Relaxed structures from a DFT study of interstitial Ge at the 90° Shockley partial in Si (Fd-3m)

They can include metastable forms and reference structures, such as a clean host or a free molecule. Learned potentials proposed many of the starting structures, and made any amorphous part.

The defect in the dipole's cell (GeSi576, charge -2), relaxed in r2SCAN:
577
Lattice="18.8433 -18.9121 -0.0004 21.0148 18.9121 -0.0003 0 0 15.3992" pbc="T T T"
Si 16.446 -12.998 0.04
Si 23.085 -12.984 0.043
Si 18.662 -12.207 0.037
Si 25.258 -12.144 0.039
Si 11.923 -9.865 0.033
Si 18.628 -9.848 -0.001
Si 14.157 -9.059 -0.001
Si 7.477 -6.651 0.047
Si 9.707 -5.788 0.045
Si 35.834 0.412 0.046
Si 30.65 3.443 0.008
Si 30.695 5.837 0.014
Si 32.937 6.648 0.044
Si 26.254 9.063 0.001
Si 28.49 9.865 0.029
Si 15.173 12.157 0.031
Si 21.762 12.205 0.026
Si 17.36 12.96 0.007
Si 23.975 13 0.04
Si 17.273 15.297 0.033
Si 21.013 -16.15 0.09
Si 16.54 -15.355 0.076
Si 9.701 -3.372 0.065
Si 31.848 -2.935 0.077
Si 5.077 -2.746 0.098
Si 38.035 -0.413 0.115
Si 35.344 2.73 0.082
Si 8.65 2.897 0.128
Si 4.345 3.574 0.095
Si 23.882 15.359 0.077
Si 19.439 16.137 0.069
Si 4.754 -0.389 0.246
Si 2.502 0.406 0.17
Si 32.298 -0.689 0.451
Si 9.1 0.618 0.524
Si 11.367 0.625 1.43
Si 34.399 -0.64 1.502
Si 15.751 -0.406 1.698
Si 28.876 -0.443 1.736
Si 24.653 0.409 1.729
Si 13.149 -3.482 1.824
Si 19.884 -3.55 1.836
Si 26.448 -3.544 1.844
Si 15.445 -2.748 1.824
Si 22.114 -2.733 1.832
Si 22.399 -0.385 1.77
Si 18.005 0.388 1.763
Si 18.291 2.736 1.822
Si 24.957 2.753 1.839
Si 11.782 2.909 1.786
Si 20.522 3.549 1.838
Si 27.247 3.495 1.847
Si 13.997 3.594 1.807
Si 14.056 5.934 1.847
Si 15.266 -9.877 1.925
Si 21.943 -9.839 1.92
Si 28.513 -9.796 1.871
Si 17.499 -9.078 1.917
Si 24.139 -9.023 1.913
Si 30.721 -6.783 1.868
Si 17.541 -6.711 1.878
Si 24.161 -6.675 1.879
Si 13.08 -5.862 1.878
Si 19.771 -5.908 1.873
Si 26.369 -5.89 1.864
Si 28.662 -2.799 1.861
Si 20.635 5.906 1.872
Si 27.328 5.872 1.89
Si 16.264 6.699 1.869
Si 22.864 6.703 1.883
Si 9.684 6.8 1.864
Si 16.284 9.043 1.908
Si 22.902 9.064 1.917
Si 11.894 9.812 1.867
Si 18.48 9.853 1.916
Si 25.131 9.853 1.929
Si 17.697 -16.148 1.995
Si 19.894 -15.351 2.008
Si 19.783 -12.995 1.966
Si 15.271 -12.258 1.955
Si 21.981 -12.194 1.962
Si 10.808 -9.031 1.955
Si 10.827 -6.628 1.957
Si 32.91 -6.017 1.974
Si 6.322 -5.882 1.977
Si 32.861 -3.698 2.031
Si 6.253 -3.51 2.013
Si 35.014 -2.851 1.951
Si 8.473 -2.647 2.026
Si 31.699 2.638 1.979
Si 5.44 2.77 2.032
Si 34.052 3.348 1.995
Si 7.569 3.662 2.039
Si 34.056 5.793 1.973
Si 7.505 5.994 1.969
Si 29.582 6.638 1.953
Si 29.603 9.038 1.954
Si 18.444 12.208 1.952
Si 25.112 12.222 1.961
Si 20.647 12.99 1.956
Si 20.553 15.342 1.991
Si 22.745 16.15 2.009
Si 1.434 -0.4 2.087
Si 39.048 0.408 2.051
Si 31.056 0.332 2.16
Si 5.815 0.423 2.199
Si 8.096 -0.308 2.385
Si 12.386 -0.307 3.425
Ge 33.764 0.665 3.371
Si 14.675 0.398 3.596
Si 27.796 0.36 3.64
Si 12.031 -2.649 3.741
Si 19.077 -0.41 3.695
Si 25.582 -0.395 3.707
Si 21.323 0.41 3.704
Si 15.004 2.743 3.723
Si 17.227 3.532 3.75
Si 10.779 3.759 3.736
Si 18.624 -9.852 3.845
Si 25.218 -9.821 3.842
Si 14.153 -9.065 3.843
Si 20.837 -9.054 3.839
Si 27.415 -9.043 3.799
Si 14.189 -6.684 3.806
Si 20.864 -6.697 3.802
Si 27.412 -6.722 3.788
Si 29.631 -6.044 3.786
Si 16.438 -5.914 3.797
Si 23.074 -5.89 3.798
Si 29.641 -3.737 3.775
Si 16.544 -3.553 3.754
Si 23.166 -3.538 3.764
Si 18.797 -2.758 3.757
Si 25.379 -2.746 3.757
Si 28.309 2.683 3.807
Si 21.606 2.758 3.76
Si 23.858 3.554 3.769
Si 17.329 5.889 3.788
Si 23.97 5.914 3.805
Si 10.781 6.066 3.776
Si 13.001 6.745 3.775
Si 19.542 6.696 3.8
Si 26.218 6.687 3.819
Si 13 9.068 3.795
Si 19.574 9.055 3.834
Si 15.203 9.831 3.841
Si 21.79 9.849 3.846
Si 21.005 -16.154 3.944
Si 16.552 -15.359 3.907
Si 16.441 -13.001 3.879
Si 23.079 -12.991 3.893
Si 18.658 -12.21 3.883
Si 25.252 -12.155 3.888
Si 11.92 -9.872 3.873
Si 7.479 -6.653 3.896
Si 9.708 -5.79 3.893
Si 9.704 -3.374 3.913
Si 5.076 -2.746 3.95
Si 30.639 3.413 3.931
Si 4.338 3.568 3.946
Si 30.686 5.814 3.904
Si 32.929 6.636 3.891
Si 26.255 9.064 3.851
Si 28.492 9.863 3.88
Si 15.172 12.164 3.892
Si 21.76 12.208 3.881
Si 17.338 13.022 3.878
Si 23.974 13 3.891
Si 17.247 15.387 3.925
Si 23.88 15.358 3.93
Si 19.445 16.13 3.927
Si 31.768 -2.858 3.956
Si 38.01 -0.435 3.974
Si 2.489 0.401 4.028
Si 35.335 2.75 4.002
Si 8.652 2.9 3.977
Si 4.745 -0.391 4.098
Si 31.169 -0.604 4.362
Si 35.888 0.481 4.423
Si 9.104 0.622 4.375
Si 11.37 0.624 5.279
Si 28.951 -0.636 5.388
Si 15.748 -0.405 5.546
Si 18.005 0.389 5.615
Si 24.569 0.424 5.64
Si 11.781 2.908 5.635
Si 28.518 -9.79 5.721
Si 30.731 -6.775 5.72
Si 17.544 -6.704 5.727
Si 24.138 -6.701 5.727
Si 13.081 -5.862 5.726
Si 19.772 -5.908 5.723
Si 26.341 -5.936 5.71
Si 19.878 -3.551 5.689
Si 26.385 -3.603 5.685
Si 13.15 -3.483 5.673
Si 28.592 -2.922 5.673
Si 15.444 -2.75 5.672
Si 22.105 -2.738 5.689
Si 22.344 -0.387 5.653
Si 18.291 2.735 5.672
Si 24.935 2.763 5.705
Si 20.522 3.549 5.688
Si 27.22 3.519 5.726
Si 13.997 3.592 5.655
Si 14.055 5.933 5.695
Si 20.635 5.906 5.72
Si 16.264 6.695 5.719
Si 22.864 6.703 5.733
Si 9.687 6.804 5.713
Si 11.903 9.819 5.721
Si 17.676 -16.162 5.846
Si 13.074 -13.016 5.832
Si 19.774 -13.003 5.814
Si 15.305 -12.223 5.805
Si 21.972 -12.204 5.81
Si 15.282 -9.852 5.772
Si 21.93 -9.851 5.769
Si 17.511 -9.065 5.765
Si 10.809 -9.034 5.801
Si 24.126 -9.043 5.762
Si 10.828 -6.629 5.804
Si 32.91 -5.957 5.809
Si 6.325 -5.883 5.826
Si 31.924 2.668 5.848
Si 27.317 5.888 5.754
Si 7.508 5.997 5.819
Si 29.576 6.645 5.819
Si 16.284 9.039 5.758
Si 29.602 9.041 5.81
Si 22.903 9.064 5.766
Si 18.478 9.856 5.76
Si 25.132 9.853 5.779
Si 18.439 12.213 5.795
Si 25.113 12.222 5.81
Si 20.643 12.996 5.811
Si 19.876 -15.36 5.857
Si 32.847 -3.616 5.877
Si 6.256 -3.511 5.861
Si 34.984 -2.731 5.862
Si 8.477 -2.647 5.873
Si 39.024 0.395 5.918
Si 5.443 2.771 5.88
Si 34.145 3.531 5.886
Si 7.571 3.665 5.889
Si 20.548 15.35 5.856
Si 22.743 16.151 5.862
Si 1.425 -0.402 5.951
Si 5.822 0.424 6.041
Si 34.597 -0.395 6.131
Si 8.098 -0.309 6.23
Si 32.284 0.333 6.169
Si 12.384 -0.309 7.273
Si 27.987 0.316 7.358
Si 14.677 0.401 7.449
Si 25.701 -0.397 7.501
Si 27.412 -6.726 7.637
Si 29.633 -6.047 7.638
Si 16.44 -5.91 7.647
Si 23.077 -5.889 7.649
Si 29.631 -3.743 7.611
Si 16.541 -3.55 7.606
Si 23.173 -3.533 7.617
Si 18.795 -2.757 7.611
Si 12.029 -2.652 7.589
Si 25.392 -2.742 7.603
Si 19.059 -0.408 7.559
Si 21.294 0.413 7.579
Si 15.004 2.745 7.574
Si 28.372 2.662 7.614
Si 21.596 2.759 7.617
Si 17.226 3.53 7.599
Si 23.848 3.562 7.63
Si 10.778 3.759 7.586
Si 17.33 5.885 7.637
Si 10.781 6.065 7.627
Si 13.001 6.742 7.626
Si 19.542 6.696 7.647
Si 13 9.063 7.647
Si 16.445 -13 7.736
Si 23.08 -12.99 7.741
Si 18.66 -12.209 7.734
Si 25.253 -12.155 7.737
Si 11.921 -9.849 7.73
Si 18.625 -9.85 7.696
Si 25.218 -9.821 7.692
Si 14.16 -9.056 7.695
Si 20.838 -9.053 7.69
Si 27.416 -9.046 7.65
Si 14.191 -6.677 7.657
Si 20.866 -6.696 7.654
Si 7.479 -6.65 7.747
Si 9.709 -5.789 7.742
Si 30.706 5.795 7.744
Si 23.965 5.92 7.66
Si 26.212 6.696 7.678
Si 32.933 6.668 7.749
Si 19.575 9.055 7.678
Si 26.254 9.071 7.706
Si 15.197 9.839 7.681
Si 21.79 9.848 7.694
Si 28.491 9.867 7.733
Si 15.163 12.176 7.723
Si 21.763 12.206 7.728
Si 17.339 13.006 7.726
Si 23.976 13 7.739
Si 21.01 -16.152 7.787
Si 16.541 -15.361 7.768
Si 9.704 -3.373 7.762
Si 31.756 -2.863 7.818
Si 5.08 -2.745 7.796
Si 37.932 -0.398 7.848
Si 35.341 2.746 7.806
Si 8.652 2.898 7.827
Si 30.707 3.374 7.759
Si 4.342 3.57 7.793
Si 17.241 15.36 7.771
Si 23.885 15.358 7.776
Si 19.422 16.159 7.78
Si 4.764 -0.388 7.943
Si 2.516 0.407 7.865
Si 35.66 0.394 8.004
Si 31.285 -0.582 8.202
Si 9.105 0.619 8.221
Si 11.37 0.626 9.128
Si 29.043 -0.606 9.194
Si 15.744 -0.405 9.404
Si 26.416 -3.581 9.531
Si 13.149 -3.481 9.524
Si 19.884 -3.545 9.541
Si 28.631 -2.892 9.515
Si 15.445 -2.748 9.526
Si 22.114 -2.732 9.538
Si 22.397 -0.383 9.486
Si 17.996 0.387 9.477
Si 24.652 0.411 9.45
Si 18.285 2.736 9.525
Si 24.96 2.755 9.541
Si 11.782 2.909 9.485
Si 20.514 3.549 9.54
Si 27.259 3.492 9.546
Si 13.996 3.595 9.507
Si 14.054 5.936 9.548
Si 15.285 -9.845 9.625
Si 21.939 -9.843 9.62
Si 28.516 -9.793 9.572
Si 17.515 -9.06 9.617
Si 24.134 -9.034 9.613
Si 30.731 -6.782 9.572
Si 17.548 -6.698 9.579
Si 24.151 -6.69 9.578
Si 13.081 -5.861 9.578
Si 19.777 -5.903 9.575
Si 26.357 -5.919 9.56
Si 20.631 5.906 9.569
Si 27.331 5.871 9.59
Si 16.263 6.696 9.563
Si 22.859 6.705 9.585
Si 9.686 6.802 9.564
Si 16.284 9.04 9.596
Si 22.901 9.066 9.617
Si 11.901 9.813 9.572
Si 18.481 9.848 9.606
Si 25.129 9.858 9.63
Si 18.448 12.201 9.637
Si 17.698 -16.145 9.697
Si 19.894 -15.349 9.704
Si 13.08 -13.015 9.676
Si 19.784 -12.994 9.663
Si 15.31 -12.215 9.657
Si 21.981 -12.197 9.66
Si 10.808 -9.023 9.657
Si 10.826 -6.622 9.658
Si 32.913 -5.978 9.656
Si 6.323 -5.877 9.674
Si 32.851 -3.644 9.719
Si 6.256 -3.507 9.71
Si 34.988 -2.764 9.712
Si 8.477 -2.647 9.723
Si 39.064 0.411 9.733
Si 31.947 2.657 9.72
Si 5.442 2.771 9.73
Si 34.168 3.527 9.71
Si 7.57 3.664 9.739
Si 7.507 5.996 9.669
Si 29.588 6.633 9.657
Si 29.606 9.037 9.655
Si 25.113 12.225 9.66
Si 20.647 12.997 9.653
Si 20.551 15.351 9.689
Si 22.746 16.15 9.703
Si 1.446 -0.4 9.77
Si 34.602 -0.424 9.906
Si 5.828 0.425 9.893
Si 8.104 -0.308 10.083
Si 32.319 0.314 10.07
Si 12.38 -0.307 11.127
Si 28.052 0.324 11.204
Si 25.754 -0.386 11.343
Si 14.668 0.399 11.3
Si 25.412 -2.729 11.448
Si 12.03 -2.649 11.442
Si 19.082 -0.407 11.406
Si 21.335 0.409 11.419
Si 15 2.743 11.424
Si 10.778 3.759 11.437
Si 18.633 -9.841 11.547
Si 25.221 -9.817 11.543
Si 14.161 -9.053 11.546
Si 20.847 -9.045 11.54
Si 27.418 -9.04 11.501
Si 14.192 -6.675 11.509
Si 20.876 -6.687 11.504
Si 27.419 -6.719 11.488
Si 29.64 -6.038 11.488
Si 16.443 -5.908 11.5
Si 23.089 -5.878 11.499
Si 29.648 -3.732 11.462
Si 16.546 -3.548 11.458
Si 23.189 -3.522 11.464
Si 18.801 -2.756 11.463
Si 28.387 2.671 11.464
Si 21.605 2.76 11.46
Si 17.222 3.534 11.451
Si 23.856 3.554 11.466
Si 17.326 5.89 11.486
Si 23.968 5.914 11.504
Si 10.78 6.065 11.478
Si 12.998 6.746 11.48
Si 19.541 6.692 11.496
Si 26.217 6.689 11.514
Si 19.577 9.047 11.526
Si 12.997 9.07 11.503
Si 26.254 9.066 11.548
Si 15.204 9.821 11.526
Si 21.789 9.849 11.543
Si 21.009 -16.151 11.639
Si 16.561 -15.345 11.619
Si 16.457 -12.987 11.586
Si 23.081 -12.988 11.593
Si 18.671 -12.2 11.583
Si 25.254 -12.152 11.588
Si 11.923 -9.849 11.58
Si 7.478 -6.646 11.593
Si 9.707 -5.787 11.594
Si 9.703 -3.372 11.615
Si 5.079 -2.745 11.646
Si 35.366 2.764 11.63
Si 30.724 3.388 11.611
Si 4.342 3.572 11.645
Si 30.711 5.804 11.593
Si 32.941 6.668 11.597
Si 28.49 9.872 11.574
Si 15.18 12.15 11.561
Si 21.762 12.207 11.574
Si 17.354 12.984 11.569
Si 23.976 13.001 11.588
Si 17.265 15.333 11.607
Si 23.884 15.36 11.624
Si 19.439 16.151 11.615
Si 31.788 -2.891 11.67
Si 38.025 -0.396 11.657
Si 2.508 0.406 11.707
Si 35.805 0.426 11.665
Si 8.65 2.9 11.677
Si 4.758 -0.388 11.788
Si 31.36 -0.613 12.088
Si 9.1 0.622 12.076
Si 11.365 0.624 12.982
Si 29.109 -0.59 13.058
Si 15.745 -0.403 13.248
Si 22.424 -0.386 13.337
Si 18.001 0.392 13.317
Si 24.691 0.409 13.298
Si 11.78 2.907 13.336
Si 28.518 -9.786 13.424
Si 30.732 -6.754 13.434
Si 17.551 -6.697 13.429
Si 24.159 -6.681 13.429
Si 13.081 -5.86 13.43
Si 19.781 -5.902 13.425
Si 26.367 -5.906 13.41
Si 26.429 -3.566 13.38
Si 13.149 -3.481 13.376
Si 19.893 -3.545 13.391
Si 28.646 -2.867 13.36
Si 15.442 -2.748 13.375
Si 22.126 -2.731 13.388
Si 18.289 2.739 13.373
Si 24.958 2.758 13.383
Si 27.241 3.504 13.379
Si 13.995 3.591 13.357
Si 20.521 3.551 13.387
Si 14.054 5.931 13.396
Si 20.633 5.909 13.421
Si 27.326 5.88 13.433
Si 16.262 6.696 13.417
Si 22.864 6.703 13.432
Si 9.687 6.807 13.416
Si 11.898 9.833 13.429
Si 13.093 -13.012 13.521
Si 19.783 -12.993 13.516
Si 15.317 -12.21 13.507
Si 21.981 -12.194 13.512
Si 15.288 -9.842 13.476
Si 21.941 -9.839 13.471
Si 17.518 -9.058 13.468
Si 10.81 -9.029 13.508
Si 24.138 -9.026 13.464
Si 10.827 -6.624 13.509
Si 32.937 -6.011 13.493
Si 6.323 -5.881 13.525
Si 32.905 -3.693 13.546
Si 35.026 -2.768 13.529
Si 7.508 5.999 13.52
Si 29.577 6.66 13.49
Si 16.284 9.039 13.452
Si 22.902 9.063 13.465
Si 29.601 9.052 13.497
Si 18.486 9.832 13.454
Si 25.131 9.853 13.478
Si 18.456 12.179 13.481
Si 25.112 12.222 13.51
Si 20.649 12.993 13.503
Si 20.553 15.348 13.537
Si 17.693 -16.146 13.555
Si 19.891 -15.349 13.559
Si 6.254 -3.51 13.56
Si 8.475 -2.647 13.574
Si 1.452 -0.398 13.624
Si 34.798 -0.394 13.552
Si 39.074 0.41 13.59
Si 31.967 2.678 13.567
Si 5.443 2.772 13.58
Si 34.186 3.532 13.551
Si 7.571 3.666 13.59
Si 22.747 16.151 13.554
Si 5.816 0.425 13.743
Si 32.57 0.366 13.783
Si 8.094 -0.309 13.933
Si 12.381 -0.309 14.974
Si 28.112 0.342 15.076
Si 14.674 0.401 15.149
Si 19.079 -0.406 15.245
Si 25.792 -0.392 15.201
Si 27.435 -6.692 15.341
Si 29.648 -5.967 15.349
Si 16.44 -5.911 15.348
Si 23.088 -5.879 15.349
Si 29.655 -3.635 15.332
Si 16.544 -3.55 15.305
Si 23.197 -3.523 15.317
Si 18.799 -2.755 15.308
Si 12.026 -2.651 15.291
Si 25.424 -2.728 15.305
Si 21.323 0.41 15.252
Si 15.005 2.744 15.274
Si 28.356 2.695 15.293
Si 21.606 2.758 15.309
Si 17.226 3.535 15.301
Si 23.861 3.553 15.316
Si 10.777 3.757 15.286
Si 17.329 5.891 15.339
Si 10.78 6.063 15.327
Si 12.999 6.74 15.325
Si 12.999 9.062 15.346
Si 25.228 -9.806 15.393
Si 20.842 -9.048 15.391
Si 27.427 -9.021 15.351
Si 14.192 -6.679 15.359
Si 20.874 -6.69 15.355
Si 23.969 5.914 15.353
Si 19.543 6.697 15.351
Si 26.218 6.685 15.367
Si 19.575 9.055 15.385
Si 15.201 9.826 15.384
Si 21.791 9.847 15.394
